Calculated properties

- GeMg3O4 (space group R-3m): r2SCAN meta-GGA (remark: doubtful) hole mass (harmonic mean over directions) 4.004 m_e
- tetragonal AsBa2Cs2P (space group P4mm, No. 99): MACE-MPA-0 (machine-learned potential) shear modulus (Hill average) 6.72 GPa, Young's modulus (Hill average) 17.13 GPa, elastic constant C11 23.77 GPa, elastic constant C12 2.12 GPa, elastic constant C13 8.31 GPa, elastic constant C33 32.78 GPa
- monoclinic Cd2Sn3VZn (space group C2/m, No. 12): DFT (PBEsol) (remark: not the ground state) mean distance from the Sn site to its 10 nearest neighbours 3.021 Å
- tetragonal CdPb2SeTe2 (space group I4/mmm, No. 139): DFT-LDA theoretical band gap 0.00 eV
- rhombohedral Cd2Hg2MgS5 (space group R3m, No. 160): r2SCAN meta-GGA formation energy -0.72 eV/atom
- Mg2SiGeO6 (space group P1), -0.75% uniaxial strain along [001]: r2SCAN meta-GGA volume 10.7 Å³/atom
- orthorhombic AlIn3NP3 (space group Amm2, No. 38): DFT (PBEsol) shear modulus (Hill average) 32.82 GPa, Young's modulus (Hill average) 86.23 GPa, Poisson's ratio (Hill average) 0.314, Vickers hardness (empirical estimate) 4.955 GPa, longitudinal speed of sound in a polycrystal 5.070 km/s, transverse speed of sound in a polycrystal 2.641 km/s
- C2H2N2S2 (space group Pbca), at 4.5 GPa: HSE06+D3(BJ) (remark: doubtful: the cells may differ in a second way, such as a distortion that only some of them made, so their differences needn't come from the stated change; without LO-TO splitting) highest zone-center phonon 3249 cm-1
- tetragonal BiCu2MnSe4 (space group I-42m, No. 121): HSE06 hybrid DFT theoretical band gap 0.00 eV
- BaMn2Ge2 (space group I4/mmm), -1% biaxial strain in the (001) plane: PBEsol+DMFT largest lasting moment of a d shell in the paramagnet 2.441 μB, largest instantaneous moment of a d shell 2.938 μB
- tetragonal CePtSi (space group I41md, No. 109): DFT (PBEsol) volume 20.2 Å³/atom
- trigonal B2Hf3N (space group P-3m1, No. 164), +1.2% uniaxial strain along [0001]: SCAN+rVV10 density of states within about 0.2 eV of the Fermi level 0.276 states/eV per atom
- triclinic Li7Nb12S24 (space group P-1, No. 2): DFT (PBEsol) density 4.351 g/cm³, mean distance to the nearest neighbour 2.473 Å, lattice constant a 5.752 Å, lattice constant b 9.984 Å, lattice constant c 13.26 Å, mean distance from the S site to its first shell of neighbours 2.494 Å
- Cd2SSe (space group Pmmn): MACE-MPA-0 (machine-learned potential) volume 22.3 Å³/atom
- Mg4LaZn (space group Pmma): PET-OMAD-S (machine-learned potential) (remark: without LO-TO splitting) highest zone-center phonon 275 cm-1
- rhombohedral FeLa2LiO6 (space group R-3, No. 148), -3% biaxial strain in the (11-20) plane, other dimensions held: HSEsol (remark: not the ground state; doubtful) electron effective mass 1.36 m_e